With LAK on r2SCAN geometries, we obtain for an In atom (neighbours O at 2.08, 2.10, 2.14 and 2.24 Å; nearest metal In at 3.26 Å; 2.17 Å from the defect) at an O vacancy (charge +1; the missing O was bonded to 2 In and 2 Zn; nearest metals In at 1.9 Å, In at 2.2 Å, Zn at 2.4 Å, Zn at 3.1 Å and Zn at 3.6 Å) in reduced-density amorphous InGaZnO<sub>4</sub> (ρ = 5.53 g cm⁻³) (remark: a learned potential made the glass; this form is never the stable one in HSE06) an integrated s spin density within the atom's PAW sphere of 0.034 electrons, a l = 1 projected spin population in the atom's PAW augmentation sphere of 0.017 electrons and an atomic d spin population ρ<sub>d</sub> within the PAW radius of 0.002 electrons.